Computed values

crystal; symmetry; method; remark; optical dielectric constant ε_∞ with the gap opened to match HSE06; static dielectric constant with the band gap corrected to the HSE06 value
ReO3-type CaHfF₆; -; PBEsol, with the gap widened to HSE06's; -; 1.8; 5.4
tetragonal BaO2; I4/mmm; PBEsol, with the gap widened to HSE06's; -; 3.2; 18.7
Sr2La2O5; Cmce; PBEsol, with the gap widened to HSE06's; -; 4.0; 35.7
SnS₂ (stannic sulfide); P4₂/nmc, tetragonal; PBEsol, with the gap widened to HSE06's; -; 5.6; 10.0
HgBeSe₂; I-42d, tetragonal; PBEsol, with the gap widened to HSE06's; -; 7.6; 14.5
zinc blende magnesium selenide; -; PBEsol, with the gap widened to HSE06's; -; 4.2; 6.7
BiScO₃ (bismuth scandium oxide); R3c, rhombohedral; PBEsol, with the gap widened to HSE06's; -; 5.0; 23.6
BaAu₂S₂; I4₁/amd, tetragonal; PBEsol, with the gap widened to HSE06's; -; 5.5; 13.8
Ba₃ZnO₄; R-3c, rhombohedral; PBEsol, with the gap widened to HSE06's; -; 3.8; 33.3
AlSbO₃; R3m, rhombohedral; PBEsol, with the gap widened to HSE06's; -; 4.4; 15.1
Cs₃TmS₃; C2/m, monoclinic; PBEsol, with the gap widened to HSE06's; 4f levels left out; 3.2; 8.3
Cs₃Ag₃P₂; R-3m, rhombohedral; PBEsol, with the gap widened to HSE06's; -; 6.3; 12.4